Computed values

| crystal | symmetry | theory | remark | ΔE<sub>mix</sub> vs. Fm-3m TiC and Fm-3m TiO [meV per atom] |
|---|---|---|---|---|
| Ti<sub>4</sub>CO<sub>3</sub> | Pm-3m, No. 221 | DFT (r2SCAN) | doubtful: the cell and its end members may not have kept one structure | -90.42 |